DFT results

## gas-phase dissociative ionization e⁻ + InCl2(NEt2) → InCl(NEt2) + Cl⁺ + 2 e⁻
B2GP-PLYP-D3(BJ)//ωB97X-D3(BJ) results
remark: not checked against measurements
0 K thermochemical limit for the reaction: 16.50 eV

## one additional F atom incorporated in an amorphous Ti37Al27C36 matrix, averaged over supercells, no ZPE correction
r2SCAN meta-GGA results
remark: not checked against measurements; a cell of the glass isn't fully settled; the glass itself settled at a site, which makes this unsure; a site's energy may be too low, if the glass itself settled; a most stable site has a host atom moved to another place, and a lower one may have been missed; for H in metallic glasses such barriers are mostly above the measured ones; a learned potential made the glass
diffusion activation energy: 1.61 eV

## bare Cu(111) slab, hexanethiol adsorbed, supercell area of 0.88 nm²
r²SCAN+rVV10 results
remark: crowded by its periodic images
adsorption energy for molecular (undissociated) adsorption, negative if favorable: -1.39 eV

## amorphous Si3N4 with surface densities of 4.3 NH2 and 4.3 NH per nm², reaction N-H* + Mo(NMe2)4 → N-Mo(NMe2)3* + HNMe2 (Mo(NMe2)4 = tetrakis(dimethylamido)molybdenum) at a full inhibitor layer of acetic acid (bound by AcOH + NH2* → C2H3O2* + NH3; 4.3 per nm²), cell footprint 1.16 nm², gas pressure set to 10 Pa
transition-state theory on r²SCAN+rVV10 results
remark: not checked against measurements; its edge-sharing tetrahedra may be unusually reactive; one patch of a glass that a learned potential made; the slab has a lower form; with estimated vibrations
Arrhenius Ea of the reaction from the adsorbed state at 250 °C: 1.77 eV
log₁₀ of the Arrhenius prefactor for the surface reaction starting from the adsorbed state, in s⁻¹, at 250 °C: 12.0
log10 of the rate constant from the adsorbed state in s⁻¹ at 250 °C: -5.1
log10 of the reactive sticking probability at 250 °C: -18.1

## gas-phase dissociative electron attachment e⁻ + CrO2H(OiPr) → CrO2(OiPr) + H⁻
PBE0-D3(BJ)//ωB97X-D3(BJ) results
remark: not checked against measurements; the double hybrid and the other functionals disagree
0 K thermochemical limit for the reaction: 1.53 eV

## a-In2O3, O atom (bonded to 5 In; to 4 In without the defect; 3.62 Å from the defect) at interstitial H (charge -1; as a hydroxyl; nearest metals In at 2.6 Å, In at 2.7 Å, In at 2.8 Å, In at 2.9 Å and In at 2.9 Å)
LAK on r²SCAN geometries results
remark: such values missed their lab check; a learned potential made the glass; it may ionize in a larger cell; metals trap two of the electrons, and in HSE06 such forms are almost never as stable as charge +1; includes a lasting rearrangement of the glass
nuclear quadrupole coupling constant C_Q of ¹⁷O: 2.26 MHz

## rutile GeO2 (P42/mnm), V_O center, charge state 0
r2SCAN meta-GGA results
remark: the vacancy's electrons may be shared out unevenly
mean Bader charge per atom for 2 Ge atoms lying 1.8 Å from the defect center: 2.00 e
net Bader charge of one germanium atom located 2.1 Å from the centre of the defect: 2.44 e
net Bader charge of one oxygen atom located 2.5 Å from the centre of the defect: -1.28 e
mean Bader charge per atom for 4 O atoms lying 2.6 Å from the defect center: -1.28 e
mean Bader charge per atom for 4 O atoms lying 2.7 Å from the defect center: -1.28 e
mean Bader charge per atom for 2 O atoms lying 2.9 Å from the defect center: -1.28 e

## germanium vacancy close to the interface between SiO2 and Si0.75Ge0.25(001) strained to the Si lattice constant, at a depth of 2.1 Å in the Si0.75Ge0.25 from interface 1, with 1 Ge + 3 Si as nearest neighbors
TASK results
remark: one site in one model; shallow levels aren't counted; the defect moves or rebonds away from this site; includes a wider rearrangement of the stack; a lower state of another sort isn't counted
thermodynamically stable charge state for EF at the Si0.75Ge0.25 valence band maximum: 0.00 e
stable charge state at the CBM of Si0.75Ge0.25: -2 e

## amorphous InZnO_x (In/Zn = 1/2), Zn atom (bonded to 4 O; 3.57 Å from the defect) at an O vacancy (charge +2; the missing O was bonded to 2 In and 2 Zn; nearest metals In at 2.2 Å, Zn at 2.3 Å, Zn at 2.4 Å, In at 2.6 Å and Zn at 3.4 Å)
r2SCAN meta-GGA results
remark: not checked against measurements; a learned potential made the glass; includes a lasting rearrangement of the glass; without the cell's charged background, about 0.2 eV higher per unit of positive charge; with the core hole its sign may differ
Zn 1s binding energy shift without final-state effects, relative to the Zn average in the defect-free film: 0.14 eV
Zn 1s BE shift (initial state only, same atom, defective minus pristine): 0.09 eV

## m-HfO2 (111) slab in vacuum (P21/c, 8 cation layers), zero adsorbate coverage
r²SCAN+rVV10 results
remark: this method missed its lab check
percentage change from bulk in the separation of cation layers 1 and 2 (labelled from the surface inwards, mean of upper and lower faces): -0.2 %
percentage change from bulk in the separation of cation layers 2 and 3 (labelled from the surface inwards, mean of upper and lower faces): 0.2 %
percentage change from bulk in the separation of cation layers 3 and 4 (labelled from the surface inwards, mean of upper and lower faces): 0.1 %
percentage change from bulk in the separation of cation layers 4 and 5 (labelled from the surface inwards, mean of upper and lower faces): 0.0 %

## polar orthorhombic (Pca21) HfO2 with uncompensated vacancies on 6.25% of the O sites, stress-free, Hf32O60 cell
HSE06 hybrid DFT results
remark: not checked against measurements
mean static relative permittivity at constant strain: 21.4
mean optical dielectric constant: 5.33
static k value along the long a-axis at fixed strain: 19.7
constant-strain static dielectric constant, b-axis component: 23.0
static relative permittivity εr along the polar c-axis at constant strain: 21.6

## amorphous InZnO_x (In/Zn = 1/3), Zn atom (bonded to 4 O; to 5 O without the defect; 2.94 Å from the defect) at interstitial H (charge -1; as a hydroxyl; nearest metals In at 2.4 Å, Zn at 2.5 Å, Zn at 2.6 Å, Zn at 2.8 Å and Zn at 2.9 Å)
r2SCAN meta-GGA results
remark: not checked against measurements; a learned potential made the glass; it may ionize in a larger cell; metals trap two of the electrons, and in HSE06 such forms are almost never as stable as charge +1; includes a lasting rearrangement of the glass; without the cell's charged background, about 0.2 eV higher per unit of positive charge; with the core hole its sign may differ
Zn 1s binding energy shift without final-state effects, relative to the Zn average in the defect-free film: 0.27 eV
Zn 1s BE shift (initial state only, same atom, defective minus pristine): 0.34 eV

## formation of Ru(OH)2F4 from RuOF4 and H2O via gas-phase addition
ωB97X-D3(BJ) results
remark: spin-contaminated
activation entropy at 298 K and 1 bar relative to the separated reactants on the singlet surface: -141.4 J/(mol K)
vibrational zero-point component of Δ‡H on the singlet PES referenced to the separated reactants: -1.7 kJ mol⁻¹

## dimerized (100) surface of Si0.5Ge0.5 with (2×1) periodicity and one hydrogen atom adsorbed on each dimer atom, reacted MeCHO (turned into C2H5O (with H from the slab, on Si)), adsorption density 0.82 nm⁻²
r²SCAN on r²SCAN+rVV10 geometries results
remark: one random arrangement of the alloy; other products may be lower
ΔVL on adsorption with respect to the adsorbate-free substrate: -0.09 eV

## a-InGaZnO4, O atom (bonded to 1 In, 1 Ga and 2 Zn; to 1 Ga and 2 Zn without the defect; 2.64 Å from the defect) at an O vacancy holding two H (charge 0; as two H on metals; the missing O was bonded to 3 In and 1 Zn; nearest metals Zn at 1.9 Å, In at 2.2 Å, In at 2.2 Å, In at 2.3 Å and Zn at 3.0 Å)
HSE06 on r²SCAN geometries results
remark: such values missed their lab check; a learned potential made the glass
nuclear quadrupole coupling constant C_Q of ¹⁷O: -1.59 MHz

## alpha-cristobalite SiO2 (101) surface carrying 4.9 × 10¹⁴ single silanols/cm², band of the bend of OH bonded to Hf (2 modes per cell) at the reacting site before the step Hf-O-H* + SiH3(NiPr2) → Hf-O-SiH3* + HNiPr2 (earlier: HfCl4 binds at O-H and loses Cl as HCl, then H2O replaces the grafted group's Cl with OH, releasing HCl (three times)), simulation cell of 1.6 nm²
r²SCAN+rVV10 results
remark: not checked against measurements; less sure, as it couples to atoms that were held
IIR per cell (E ⊥ surface): 7.5 km/mol